r²SCAN+D3(BJ)-ATM run on silver tin antimonide AgSn5Sb4 (I4/mmm) finished: density of electronic states g(E) within roughly 0.2 eV on either side of the Fermi level = 0.494 states/eV per atom